Calculated properties

| formula | system | theory | remark | thermodynamic charge-state transition energy (+1/0) from the top of the germanium valence band [eV] | thermodynamic charge-state transition energy (+1/-1) from the top of the germanium valence band [eV] |
|---|---|---|---|---|---|
| a regular Ge-Ge bond with added H near the interface of GeO2 on Ge(001) (model 2) | 0.0 Å into the Ge from interface 1 | HISS | one site in one model; one charge is only metastable; the passivant doesn't stay bonded at the defect; the same calculation in HSE06 missed its lab check | 1.92 | 1.14 |